Crystal  Symmetry  Case  Method  Result
monoclinic V3ZrSe6Te2  Pm  on the lattice of Hf3ZrSe6Te2  DFT-LDA  electronic DOS in a window of about ±0.4 eV centered on the Fermi energy 0.748 states/eV per atom; near-E_F spin polarization 57.87 %; max. atomic spin moment m_s 1.352 μ_B
hexagonal Ni8In3Bi  P-6m2  at 1.5 GPa  r²SCAN  electronic DOS in a window of about ±0.4 eV centered on the Fermi energy 0.697 states/eV per atom
orthorhombic WFe  Cmmm  +1% uniaxial strain along [001]  GGA-PBEsol  electronic DOS in a window of about ±0.4 eV centered on the Fermi energy 0.813 states/eV per atom; max. atomic spin moment m_s 1.933 μ_B; strain energy E_s 1.072 meV atom⁻¹; axial stress under uniaxial loading (tensile positive) 2.569 GPa
rhombohedral Mo6SbS8  R-3  -  GFN1-xTB (tight binding)  electronic DOS in a window of about ±0.4 eV centered on the Fermi energy 0.520 states/eV per atom
trigonal InAl4PN6  P3m1  on the lattice of InAl4BN6  GGA-PBEsol  electronic DOS in a window of about ±0.4 eV centered on the Fermi energy 0.104 states/eV per atom
orthorhombic Nb2WRuO8  Pmmm  -  GGA-PBEsol  electronic DOS in a window of about ±0.4 eV centered on the Fermi energy 0.439 states/eV per atom
trigonal ZrMoN2  P-3m1  P-3m1 order with 25% unlike pairs  GGA-PBEsol  electronic DOS in a window of about ±0.4 eV centered on the Fermi energy 0.387 states/eV per atom; energy relative to the P3m1 ordering -16.13 meV atom⁻¹
monoclinic ZnMnTe2  C2/m  -  DFT-LDA  electronic DOS in a window of about ±0.4 eV centered on the Fermi energy 0.403 states/eV per atom; max. atomic spin moment m_s 4.401 μ_B